DFT results

optB88-vdW run on monoclinic ordered Hf0.5Ti0.5Cl4 (P2), selenium substitutional on chlorine (site 4 of 4), 1 out of 24 finished: total spin magnetic moment of the cell = 1 Bohr magnetons, maximum spin magnetic moment on a single atom = 0.775 Bohr magnetons
vdW-DF run on monoclinic AsPS3 (P21/c), neutral phosphorus on the sulfur site (site 2 of 3), supercell size: 40 atoms finished: total spin magnetic moment of the cell = 1 Bohr magnetons, maximum spin magnetic moment on a single atom = 0.488 Bohr magnetons
LDA run on orthorhombic ordered Hf0.5Ti0.5O2 (Pmc21), nitrogen substitutional on oxygen (next to 2 Ti), x_N = 12.5% finished: total spin magnetic moment of the cell = 1 Bohr magnetons, maximum spin magnetic moment on a single atom = 0.269 Bohr magnetons
PBEsol run on tetragonal YSc2InN4 (I4/mmm), lead substitutional on scandium, 1 out of 8 (remark: doubtful: the moment doesn't fit the electron count, so bands are partly filled on this k-mesh) finished: total spin magnetic moment of the cell = 0.694 Bohr magnetons, maximum spin magnetic moment on a single atom = 0.104 Bohr magnetons
PBEsol run on cubic CaF2 (Fm-3m), sulfur substitutional on fluorine, 1 out of 16 finished: total spin magnetic moment of the cell = 1 Bohr magnetons, maximum spin magnetic moment on a single atom = 0.559 Bohr magnetons
LDA run on molybdenite (MoS2) (P63/mmc), bismuth substitutional on molybdenum, 1 out of 8 (remark: doubtful) finished: total spin magnetic moment of the cell = 0.001 Bohr magnetons, maximum spin magnetic moment on a single atom = 0.000 Bohr magnetons
PBE run on orthorhombic HfSnSi2O8 (Cmm2), nitrogen substitutional on oxygen (site 4 of 4), 1 out of 16 finished: total spin magnetic moment of the cell = 1 Bohr magnetons, maximum spin magnetic moment on a single atom = 0.550 Bohr magnetons
rev-vdW-DF2 run on hexagonal BN (P-6m2), carbon substitutional on nitrogen (site 2 of 2), x_C = 7.14% finished: total spin magnetic moment of the cell = 0.916 Bohr magnetons, maximum spin magnetic moment on a single atom = 0.258 Bohr magnetons
PBEsol run on NbFeSb (F-43m), neutral Fe vacancy, 24-atom cell (remark: doubtful: the moment doesn't fit the electron count, so bands are partly filled on this k-mesh) finished: total spin magnetic moment of the cell = 1.779 Bohr magnetons, maximum spin magnetic moment on a single atom = 0.151 Bohr magnetons
PBE run on cubic ordered LiBr0.75Cl0.25 (Pm-3m), sulfur substitutional on bromine, 1 out of 12 finished: total spin magnetic moment of the cell = 0.996 Bohr magnetons, maximum spin magnetic moment on a single atom = 0.454 Bohr magnetons
PBE run on monoclinic ordered Mg0.5Zn0.5WO4 (P2), neutral vacant oxygen site (site 3 of 4), supercell size: 24 atoms finished: total spin magnetic moment of the cell = 0.000 Bohr magnetons, maximum spin magnetic moment on a single atom = 0.123 Bohr magnetons
PBE run on BaFeF4 (Cmc21), Ni substituting for Fe, 1 in 4 finished: total spin magnetic moment of the cell = 14 Bohr magnetons, maximum spin magnetic moment on a single atom = 3.492 Bohr magnetons
SCAN run on rhombohedral Li8PbO6 (R-3), neutral lithium interstitial, supercell size: 30 atoms finished: total spin magnetic moment of the cell = 0.999 Bohr magnetons, maximum spin magnetic moment on a single atom = 0.216 Bohr magnetons
optB86b-vdW run on orthorhombic FePI (Pmn21), selenium substitutional on phosphorus, 1 out of 8 (remark: doubtful: the moment doesn't fit the electron count, so bands are partly filled on this k-mesh) finished: total spin magnetic moment of the cell = 0.851 Bohr magnetons, maximum spin magnetic moment on a single atom = 0.203 Bohr magnetons
PBEsol run on monoclinic ordered Ge0.75Si0.25O2 (C2), antimony substitutional on germanium (site 2 of 2), 1 out of 6 finished: total spin magnetic moment of the cell = 1 Bohr magnetons, maximum spin magnetic moment on a single atom = 0.211 Bohr magnetons
r2SCAN run on fluorite-type SrCl2 (Fm-3m), neutral Cl vacancy, 24-atom cell finished: total spin magnetic moment of the cell = 1 Bohr magnetons, maximum spin magnetic moment on a single atom = 0.026 Bohr magnetons
PBE run on monoclinic ordered In0.5Al0.5N (Cm), neutral vacant indium site (site 3 of 3), supercell size: 36 atoms finished: total spin magnetic moment of the cell = 3 Bohr magnetons, maximum spin magnetic moment on a single atom = 0.564 Bohr magnetons
PBEsol run on orthorhombic NaO4Cl (Cmcm), neutral vacant sodium site, supercell size: 36 atoms finished: total spin magnetic moment of the cell = 1 Bohr magnetons, maximum spin magnetic moment on a single atom = 0.066 Bohr magnetons
r²SCANh run on trigonal ordered Ga0.5Al0.5P0.5Sb0.5 (P3m1), cadmium substitutional on aluminum, x_Cd = 11.1% finished: total spin magnetic moment of the cell = 2.998 Bohr magnetons, maximum spin magnetic moment on a single atom = 0.170 Bohr magnetons
PBE run on BaTiSe2H2 (Pmm2), Cl substituting for Se (6-fold site), 1 in 8 (remark: doubtful) finished: total spin magnetic moment of the cell = 1 Bohr magnetons
LDA run on tetragonal ordered Sc0.25In0.25Al0.5N (I-4), lead substitutional on indium, 1 out of 4 (remark: doubtful) finished: total spin magnetic moment of the cell = 0.120 Bohr magnetons, maximum spin magnetic moment on a single atom = 0.031 Bohr magnetons
PBEsol run on orthorhombic Y2PF3 (Cmmm), neutral vacant phosphorus site, supercell size: 24 atoms (remark: doubtful: the moment doesn't fit the electron count, so bands are partly filled on this k-mesh) finished: total spin magnetic moment of the cell = 0.778 Bohr magnetons, maximum spin magnetic moment on a single atom = 0.029 Bohr magnetons
PBE run on calcite CaCO3, aluminum substitutional on carbon, x_Al = 25% finished: total spin magnetic moment of the cell = 1 Bohr magnetons, maximum spin magnetic moment on a single atom = 0.350 Bohr magnetons
PBE run on theta-Al2O3, cerium substitutional on aluminum (4-fold site), 1 out of 12 finished: total spin magnetic moment of the cell = 1 Bohr magnetons, maximum spin magnetic moment on a single atom = 0.926 Bohr magnetons
r2SCAN run on α-LiH2N (I-4), neutral Li vacancy (4-fold site), 32-atom cell finished: total spin magnetic moment of the cell = 1 Bohr magnetons, maximum spin magnetic moment on a single atom = 0.158 Bohr magnetons
PBE run on orthorhombic Ta2O5 (Cmmm), nitrogen substitutional on oxygen (site 2 of 3), x_N = 10% finished: total spin magnetic moment of the cell = 0.999 Bohr magnetons, maximum spin magnetic moment on a single atom = 0.457 Bohr magnetons
PBE run on orthorhombic Ag5PS4Cl2 (Amm2), bromine substitutional on sulfur (4-fold site), 1 out of 12 (remark: doubtful) finished: total spin magnetic moment of the cell = 1 Bohr magnetons
PBEsol run on WPCl, neutral phosphorus on the chlorine site in a sheet, supercell size: 36 atoms (remark: doubtful) finished: total spin magnetic moment of the cell = 1.997 Bohr magnetons
PBEsol+D3(BJ) run on rhombohedral SrSnF4 (R-3m), sulfur substitutional on fluorine (next to 3 Sn and 1 Sr), 1 out of 16 finished: total spin magnetic moment of the cell = 1 Bohr magnetons, maximum spin magnetic moment on a single atom = 0.337 Bohr magnetons
PBEsol run on rhombohedral ordered GaP0.5Sb0.5 (R3m), mercury substitutional on gallium (next to 1 P and 3 Sb), 1 out of 16 (remark: doubtful) finished: total spin magnetic moment of the cell = 0.471 Bohr magnetons, maximum spin magnetic moment on a single atom = 0.050 Bohr magnetons
PBEsol run on orthorhombic ordered K0.5Li0.5TaO3 (Pmm2), neutral vacant oxygen site (site 3 of 4), supercell size: 30 atoms (remark: doubtful: the moment doesn't fit the electron count, so bands are partly filled on this k-mesh) finished: total spin magnetic moment of the cell = 0.833 Bohr magnetons, maximum spin magnetic moment on a single atom = 0.115 Bohr magnetons
PBE run on trigonal Ga5AlP6 (P3m1), tin substitutional on gallium (site 1 of 5), x_Sn = 20% (remark: doubtful) finished: total spin magnetic moment of the cell = 0.312 Bohr magnetons, maximum spin magnetic moment on a single atom = 0.053 Bohr magnetons